Al(CH3CH(CH2)CH3)3Cl adsorbed on Al/Cu-terminated θ-CuAl2(101); rev-vdW-DF2; closest Cl(ads)–Al(surf) contact 2.26 Å; largest Al-C bond length inside the adsorbate 2.01 Å; maximum C–C bond distance in the adsorbate 1.54 Å; Al–Cl bond length in the adsorbate 2.58 Å